According to DFT-r2SCAN, substitutional Cl on the Si site at the Si-terminated CoSi2(111)/Ti(0001) coincidence interface (most stable site, 1 solute atom per 0.86 nm² of interface area, commensurate at 7:12 surface cells, rotation 10.9°, ε(Ti) = -2.2% and -2.2%) (remark: an idealized interface, with no sites tried inside the Ti; the partner has distorted; the host has moments that may be an artifact; the interface was relaxed in a higher electronic state) has a d_min(Cl-Ti) at the Cl solute of 2.30 angstrom, a d_min(Cl-Co) at the Cl solute of 2.47 angstrom, a d_min(Cl-Si) at the Cl solute of 3.16 angstrom, a Hirshfeld-partitioned magnetic moment of solute Cl of 0.01 μB and a site volume of the Cl solute from Voronoi tessellation of 13.7 Å^3. At the DFT-r2SCAN level, Cl at the Mo(110)/TiN(111) coincidence interface with Ti-terminated TiN (optimal segregation site, A = 0.98 nm² per solute, coincidence lattice of 14:13 surface meshes, azimuthal rotation 0.8°, TiN strained by 0.2% and -2.7%) (remark: an idealized interface, with no sites tried inside the TiN) shows a d_min(Cl-Ti) at the Cl solute of 2.43 angstrom, a d_min(Cl-Mo) at the Cl solute of 2.50 angstrom, a d_min(Cl-N) at the Cl solute of 3.29 angstrom, a q_Bader of the Cl solute of -0.97 e, a Hirshfeld-partitioned magnetic moment of solute Cl of 0.00 μB and a site volume of the Cl solute from Voronoi tessellation of 16.4 Å^3. At the r2SCAN+rVV10 level, Cl substituting for Ti at the coincidence interface of C54 TiSi2(001) with two sheets of graphene (most stable site, one solute atom per 0.59 nm², matched at 1:4 surface cells, rotated by 0.1°, graphene strained by -2.8% and -3.4%, with a the shortest axis and c the longest) (remark: an idealized interface, with no sites tried inside the graphene) shows a d_min(Cl-Ti) at the Cl solute of 2.47 angstrom, a d_min(Cl-C) at the Cl solute of 2.81 angstrom, a d_min(Cl-Si) at the Cl solute of 3.10 angstrom, a q_Bader of the Cl solute of -0.74 e and a site volume of the Cl solute from Voronoi tessellation of 21.5 Å^3.